DFT results

formula & space group & system & method & remark & result \\
\hline
surface reaction SiFCH$_{3}$(a) → CH$_{3}$(a) + SiF(a) on ZrSi$_{2}$(021) terminated by Si (cell with c < a < b) & - & - & rev-vdW-DF2 & this method missed its lab check & activation energy from the adsorbed reactant 1.32 eV \\
arsenic triselenide & C2/m & point defect Bi$_{As}$, at the 4i position with 3 Se nearest neighbours at 2.47 Å on average & r²SCAN+rVV10 & - & Q$_{Bader}$(Bi), q = 0 1.06 e \\
Ir(111), with a quarter layer of O in fcc hollows (2×2) & - & band of the C-C stretch of CH bonded to two C and Ru (the lower in wavenumber of 2 such; one mode per cell) at the reacting site after the step RuCp2 → Ru(C5H5)* + C5H5*, slab model with a cell area of 1.0 nm² & r²SCAN+rVV10 & not checked against measurements; the product may have lower forms & absolute IR intensity A per cell (E-field perpendicular to the surface) 4.3 km/mol \\
B-doped InGaZnO$_4$ (R3m, 6.25% of Zn sites, 7.7×10²⁰ cm⁻³) & - & Ga/Zn layer-ordered crystal, periodic neutral dopants on C$_s$ sites, pristine r2SCAN cell, no SOC & r2SCAN meta-GGA & not checked against measurements; another form is close in energy, and other methods may prefer it & electron Fermi energy (E$_{F}$ − E$_{c}$) with the donors replaced by host atoms and their electrons compensated by jellium 1.003 eV \\
amorphous oxide of In and Ga in the atomic ratio 1:2 & - & O atom (bonded to 2 In and 2 Ga; to 2 In and 1 Ga without the defect; 2.48 Å from the defect) at an O vacancy holding one H (charge -1; as H on metal; the missing O was bonded to 3 Ga; nearest metals Ga at 1.9 Å, Ga at 2.1 Å, Ga at 2.4 Å, Ga at 2.7 Å and Ga at 3.4 Å) & HSE06 on r²SCAN geometries & such values missed their lab check; a learned potential made the glass; it may ionize in a larger cell; metals trap two of the electrons, and in HSE06 such forms are almost never as stable as charge +1 & ¹⁷O NMR quadrupolar coupling parameter C_Q -4.09 MHz \\
H atom transfer from adsorbed CH$_{2}$OH to the Al-terminated NiAl(100) surface, leaving HCHO* & - & - & harmonic transition-state theory on rev-vdW-DF2 & this method missed its lab check on barriers & log10 of the forward rate constant in s⁻¹ at 200 °C 9.7; log10 of the forward rate constant in s⁻¹ at 300 °C 10.2; log10 of the forward rate constant in s⁻¹ at 400 °C 10.6; log10 of the reverse rate constant in s⁻¹ at 300 °C, per site at unit coverages 1.2 \\
amorphous oxide of In and Zn in the atomic ratio 1:2 & - & In atom (with a share of the trapped electrons; neighbours O at 2.14, 2.20, 2.22, 2.30 and 2.53 Å; nearest metal In at 2.93 Å; 2.17 Å from the defect) at an O vacancy holding one H (charge -1; as H on metal; the missing O was bonded to 2 In and 2 Zn; nearest metals In at 1.9 Å, Zn at 2.1 Å, Zn at 2.1 Å, In at 2.2 Å and Zn at 3.5 Å) & HSE06 ΔSCF on r²SCAN geometries & not checked against measurements; a learned potential made the glass; it may ionize in a larger cell; metals trap two of the electrons, and in HSE06 such forms are almost never as stable as charge +1; without the cell's charged background, about 0.2 eV higher per unit of positive charge & In 3d core-level binding energy shift relative to the In average in the defect-free film -0.88 eV \\
amorphous SiO2 on amorphous InGaZnO4 (model 2) & - & Si atom (bonded to 4 O at 1.60 to 1.64 Å; 2.8 Å from the defect's centre; 3.6 Å into the amorphous SiO2 from the interface) at an O vacancy (charge 0; 2.9 Å into the amorphous SiO2 from the interface) in a stack & HSE06 ΔSCF & atoms' shifts narrowly missed their lab check; one small model of the interface; includes a wider rearrangement of the stack; atoms move off their sites; the carrier is trapped on other atoms nearby; the frozen core made Si's shifts 12% too large in test molecules & Si 2p binding energy shift relative to the average inside the defect-free amorphous SiO$_{2}$ 0.28 eV \\
reaction Ti(N(CH3)2)3(Cp)* → Ti(N(CH3)2)2(Cp)* + N(CH3)2* on Si-terminated C54-TiSi2(111) precovered with 8.8 Cl per nm² & - & periodic surface cell of 1.82 square nanometres & optB88-vdW//rev-vdW-DF2 & the same calculation in rev-vdW-DF2 missed its lab check on clean surfaces' barriers; the surface itself rearranges; counts from the reactant's rearranged layer; the top may be too high, as its layer is in a higher form than the reactant's; may include a further rebuilding of the surface; it binds differently on the clean surface & E$_{TS}$(covered) − E$_{TS}$(clean), both relative to the gas phase 0.58 eV \\
A-type lanthanum oxide & - & N$_{O}$-Al$_{La}$, charge +2, spin 1/2, on the O site with 4 La at a mean 2.39 Å, about C1 symmetry, nucleus: La with 7 O at 2.39 to 2.75 Å, 5.42 Å from the atom with the most spin & HSE06 hybrid DFT & - & Voronoi spin population of the atom 0.001 electrons \\
interfacial Ru at coincident Rh(111)/Ti(0001) & - & Γ = 1/1.00 atoms/nm², 16:13 interface supercell, twisted by 13.9°, Ti lattice strained 1.6% and 1.6% & r2SCAN meta-GGA & this method missed its lab check; an idealized interface, with no sites tried inside the Ti; a lower structure may exist; the conductor would break within itself first & Rice-Wang ΔW$_{sep}$ per solute, solute retained on the cleaved Rh surface (< 0 embrittling) -0.23 eV; ΔW$_{sep}$ (solute on the Rh fracture surface) -0.04 J/m² \\
In2O3 (Ia-3) with P on 3.12% of the In sites (9.5×10²⁰ cm⁻³) & - & periodic array of neutral dopants, site beside 6 O, at the undoped r2SCAN lattice, site symmetry 2, no spin-orbit coupling & r2SCAN meta-GGA & not checked against measurements & electron Fermi energy (E$_{F}$ − E$_{c}$) with the donors replaced by host atoms and their electrons compensated by jellium 1.702 eV \\
amorphous indium gallium zinc oxide with an atomic ratio of In:Ga:Zn = 1:2:1 & - & Ga atom (neighbours O at 1.80, 1.85 and 1.86 Å; H at 1.58 Å; nearest metal Zn at 2.98 Å; 1.58 Å from the defect) at an O vacancy with one H 2.4 Å away (charge -1; as H on metal; the missing O was bonded to 3 Ga; the metals nearest to the vacant site are Ga at 1.4 Å, Zn at 2.0 Å, Ga at 2.3 Å, Zn at 3.0 Å and Ga at 3.2 Å) & HSE06 on r²SCAN geometries & such values missed their lab check; a learned potential made the glass; metals trap two of the electrons, and in HSE06 such forms are almost never as stable as charge +1 & ⁷¹Ga quadrupolar coupling constant C_Q 9.8 MHz; quadrupolar asymmetry 0.72 \\
amorphous SiOCN with 11 at.% H (Si$_{40}$O$_{40}$N$_{18}$C$_{10}$H$_{14}$ model) & - & one Ne atom, at one cell's bottleneck, in a ring of 8 Si, 2 C, 1 N and 5 O atoms, centred 2.07 Å from the nearest atom of the undisturbed glass, closest contact Ne to H 2.28 Å & r²SCAN+rVV10 & the glass is a bond-switching model & hop distance over the barrier 8.4 Å; maximum net host-atom displacement Δr$_{max}$ for the jump 0.1 Å; single-hop migration barrier from the shallower site (coarser settings) 0.48 eV; E$_{TS}$ − E(deeper site) for that single hop at coarser settings 0.48 eV \\
H-covered InN(000-1) & - & reaction Al(CH3)3(g) + H* → Al(CH3)2* + CH4(g) (exchange with a surface group; the molecule's C atom bonds to the surface group's H atom, and the rest of the molecule stays on the surface) at a surface N atom, H on three top atoms in four, 1.30 nm² cell & transition-state theory on ωB97M-V//r²SCAN+rVV10 & not checked against measurements & common logarithm of the barrier-crossing frequency per free site, in s⁻¹, from the gas at 1 Torr and 700 °C 3.8; log10 k$_{ads}$→TS (k in s⁻¹) at 400 °C 1.3; log10 k$_{ads}$→TS (k in s⁻¹) at 550 °C 3.6; log10 k$_{ads}$→TS (k in s⁻¹) at 700 °C 5.2 \\
Cl elimination from adsorbed MoCl$_{4}$ to adsorbed MoCl$_{3}$ on Si-terminated Mo$_{3}$Si(110) already carrying 7.4 Cl/nm² & - & periodic surface cell of 1.35 square nanometres & rev-vdW-DF2 & the layer rearranges into a higher form than its reference, and a lower one may exist & Mo-Cl bond length in the transition state (breaking bond) 2.42 Å; rigid-slab imaginary frequency at the first-order saddle point, given as a positive number 31 cm^-1; net Bader charge of the adsorbate at the transition state -0.91 e; change in forward activation energy on including zero-point energy 0.00 eV \\